Within r²SCAN, a defect pair of a H interstitial defect and Si replacing Al (H_{i}–Si_{Al}) in rhombohedral perovskite LaAlO3 is found to have a binding energy (positive = bound) for (Si_{Al}-H_{i}) (q = 0) formed from Si_{Al} (q = +1) + H_{i} (q = -1) of 0.14 eV.